bixbyite indium oxide, Ni dopant on an In site (Ni(In)), charge-state-specific ground-state geometry by r²SCAN (remark: not checked against measurements) => relaxation volume in charge state 0 -9.7 Å³
CaF2-type nickel disilicide, vacancy–As defect pair (V(Si)–As(Si)), in the lowest-lying minimum on its diffusion path by RPBE (remark: not checked against measurements) => relaxation volume -4.6 Å³
β-gallium oxide (No. 12), O–Al defect pair (O(i)–Al(Ga)), charge-state-specific ground-state geometry by DD-r²SCAN (remark: not checked against measurements) => relaxation volume of the defect with charge -2, electron chemical potential at the VBM 5.8 Å³, defect relaxation volume in charge state -2 at EF = E_CBM -8.6 Å³, change in formation energy per unit tensile biaxial strain in the (001) plane for charge state -2 with the Fermi level at the valence band maximum -48 meV/%, formation energy change per unit tensile strain under [100] uniaxial stress, q = -2, EF at the valence band maximum 119 meV/%
rhodium, Sc at a substitutional site (Sc(Rh)) by r²SCAN (remark: the same calculation in PBEsol missed its lab check) => relaxation volume 4.2 Å³, slope of the defect formation energy versus biaxial strain in the (111) plane (tensile positive) -107 meV/%, dE_f/dε (uniaxial stress ∥ [100], tensile ε > 0) -28 meV/%
zircon-type hafnium silicate, H–vacancy defect pair (H(i)–V(Si)), charge-state-specific ground-state geometry by r²SCAN (remark: not checked against measurements) => relaxation volume of the defect with charge -3, electron chemical potential at the VBM 9.1 Å³, defect relaxation volume in charge state -3 at EF = E_CBM -2.9 Å³, change in formation energy per unit tensile biaxial strain in the (001) plane for charge state -3 with the Fermi level at the valence band maximum -116 meV/%, strain sensitivity of the defect formation energy under [100] uniaxial tensile stress, signed minimum over orientations (q = -3, Fermi level at VBM) -66 meV/%, maximum strain derivative of the defect formation energy over orientations, uniaxial tension along [100], charge state -3, Fermi level at the VBM -45 meV/%
C (Fd-3m), Re on C's site, in its lowest form at each charge by HSE => relaxation volume of the defect with charge +1, electron chemical potential at the VBM 14.3 Å³, defect relaxation volume in charge state +1 at EF = E_CBM 15.2 Å³, change in formation energy per unit tensile biaxial strain in the (001) plane for charge state +1 with the Fermi level at the valence band maximum -741 meV/%, formation energy change per unit tensile strain under [110] uniaxial stress, q = +1, EF at the valence band maximum -367 meV/%
AlCu (No. 12), Si dopant on an Al site (Si(Al)), Al site, Wyckoff position 4i, nearest neighbor Cu at 2.43 Å, β = 125° by r²SCAN => relaxation volume in a 240-site supercell -1.7 Å³, nearest defect atom–Cu distance 2.38 Å, off-center displacement of the Si defect atom 0.06 Å, Bader charge of the Si defect atom -0.27 e
3C-silicon carbide, Cl dopant on a C site (Cl(C)), charge-state-specific ground-state geometry by HSE (remark: not checked against measurements) => relaxation volume of the defect with charge +2, electron chemical potential at the VBM 10.5 Å³, defect relaxation volume in charge state +2 at EF = E_CBM 9.7 Å³, change in formation energy per unit tensile biaxial strain in the (001) plane for charge state +2 with the Fermi level at the valence band maximum -202 meV/%, formation energy change per unit tensile strain under [110] uniaxial stress, q = +2, EF at the valence band maximum -107 meV/%
zinc-blende ZnS (F-43m), vacancy of Zn, in its lowest form at each charge by DD-r²SCAN (remark: not checked against measurements) => relaxation volume in charge state 0 1.1 Å³, min. slope of formation energy vs. (001) biaxial tensile strain across orientational variants of the defect, charge 0 -41 meV/%, max. slope of formation energy vs. (001) biaxial tensile strain across orientational variants of the defect, charge 0 70 meV/%, minimum ∂E_form/∂ε over orientations, uniaxial tension along [110] with lateral relaxation, charge state 0 -21 meV/%, highest slope of formation energy vs. tensile strain among defect orientations, uniaxial stress along [110], charge 0 66 meV/%
A-lanthanum oxide, P interstitial defect (P(i)), in the lowest-lying minimum on its diffusion path by HSE (remark: not checked against measurements) => relaxation volume of the defect with charge -1, electron chemical potential at the VBM 29.6 Å³, defect relaxation volume in charge state -1 at EF = E_CBM 28.8 Å³
low quartz (silica), S interstitial defect (S(i)), in the lowest-lying minimum on its diffusion path by GGA-PBEsol (remark: a rival form or path lies close; not checked against measurements) => relaxation volume of the defect with charge -2, electron chemical potential at the VBM 31.6 Å³, defect relaxation volume in charge state -2 at EF = E_CBM 6.6 Å³
Pt2Al3 (P-3m1), Al vacancy, site of multiplicity 1 and symmetry -3m. by r²SCAN => relaxation volume in a 135-site supercell -5.5 Å³
IGZO (No. 10), O–O defect pair (O(i)–O(i)), cations ordered, energetically most favourable configuration at each charge by r²SCAN (remark: the pair may not be bound; not checked against measurements) => relaxation volume in charge state 0 18.7 Å³, formation energy sensitivity to equibiaxial tensile strain in the (001) plane for the defect with charge 0, ∂E_form/∂ε -288 meV/%, ∂E_form/∂ε for [100] uniaxial loading with free lateral relaxation, tensile strain positive, charge 0 -56 meV/%
tungsten, Sb at a substitutional site (Sb(W)) by GGA-PBEsol (remark: this method missed its lab check) => relaxation volume 3.4 Å³, slope of the defect formation energy versus biaxial strain in the (110) plane (tensile positive) -79 meV/%, dE_f/dε (uniaxial stress ∥ [100], tensile ε > 0) -30 meV/%
silicon, C at a substitutional site (C(Si)), charge-state-specific ground-state geometry by DD-r²SCAN => relaxation volume in charge state 0 -25.2 Å³, formation energy sensitivity to equibiaxial tensile strain in the (001) plane for the defect with charge 0, ∂E_form/∂ε 197 meV/%, ∂E_form/∂ε for [110] uniaxial loading with free lateral relaxation, tensile strain positive, charge 0 92 meV/%
zinc-blende Si0.5Ge0.5, Sn dopant on a Ge site (Sn(Ge)), atomically ordered alloy, global-minimum geometry for each charge state q by DD-r²SCAN (remark: the same atoms are lower as another defect; not checked against measurements) => relaxation volume in charge state 0 10.7 Å³, formation energy sensitivity to equibiaxial tensile strain in the (001) plane for the defect with charge 0, ∂E_form/∂ε -75 meV/%, ∂E_form/∂ε for [110] uniaxial loading with free lateral relaxation, tensile strain positive, charge 0 -36 meV/%
α-Al2O3 (R-3c), interstitial Ga, in the lowest form on its migration path by r²SCAN (remark: a rival form or path lies close; not checked against measurements) => relaxation volume of the defect with charge +3, electron chemical potential at the VBM 16.1 Å³, defect relaxation volume in charge state +3 at EF = E_CBM 40.0 Å³
gallium arsenide, Li interstitial defect (Li(i)), in the lowest-lying minimum on its diffusion path by GGA-PBEsol (remark: a rival form or path lies close; the same calculation in r2SCAN missed its lab check) => relaxation volume of the defect with charge +1, electron chemical potential at the VBM 9.6 Å³, defect relaxation volume in charge state +1 at EF = E_CBM 26.7 Å³
Al3Ni2 (No. 164), off-center C on the Al site, Al site, Wyckoff position 2d by r²SCAN => relaxation volume in a 180-site supercell -2.8 Å³, nearest defect atom–Ni distance 1.90 Å, off-center displacement of the C defect atom 0.93 Å, Bader charge of the C defect atom -1.10 e
MgO (Fm-3m), N on O's site next to interstitial H, in its lowest form at each charge by DD-r²SCAN (remark: the pair may not be bound; not checked against measurements) => relaxation volume of the defect with charge -2, electron chemical potential at the VBM 17.2 Å³, defect relaxation volume in charge state -2 at EF = E_CBM -3.6 Å³, biaxial strain coefficient of the defect formation energy ((001) plane, tensile positive), lowest value over all orientations, charge state -2, Fermi energy at the valence-band edge -298 meV/%, biaxial strain coefficient of the defect formation energy ((001) plane, tensile positive), highest value over all orientations, charge state -2, Fermi energy at the valence-band edge -258 meV/%, strain sensitivity of the defect formation energy under [110] uniaxial tensile stress, signed minimum over orientations (q = -2, Fermi level at VBM) -147 meV/%, maximum strain derivative of the defect formation energy over orientations, uniaxial tension along [110], charge state -2, Fermi level at the VBM -115 meV/%
ordered Hf0.5Zr0.5O2 (No. 7), W dopant on a Hf site (W(Hf)), atomically ordered alloy, global-minimum geometry for each charge state q by r²SCAN (remark: not checked against measurements) => relaxation volume of the defect with charge +1, electron chemical potential at the VBM -4.1 Å³, defect relaxation volume in charge state +1 at EF = E_CBM -2.1 Å³
RuAl (Pm-3m), Zn on Al's site by r²SCAN => relaxation volume in a 216-site supercell 0.2 Å³, nearest defect atom–Ru distance 2.58 Å, Bader charge of the Zn defect atom 0.30 e
ferroelectric orthorhombic hafnium oxide, H–N defect pair (H(i)–N(O)), charge-state-specific ground-state geometry by r²SCAN (remark: not checked against measurements) => relaxation volume of the defect with charge -2, electron chemical potential at the VBM 6.6 Å³, defect relaxation volume in charge state -2 at EF = E_CBM 3.0 Å³, change in formation energy per unit tensile biaxial strain in the (001) plane for charge state -2 with the Fermi level at the valence band maximum -67 meV/%, formation energy change per unit tensile strain under [100] uniaxial stress, q = -2, EF at the valence band maximum 36 meV/%
cubic boron arsenide (No. 216), O interstitial defect (O(i)), in the lowest-lying minimum on its diffusion path by r²SCAN (remark: not checked against measurements) => relaxation volume in charge state 0 12.5 Å³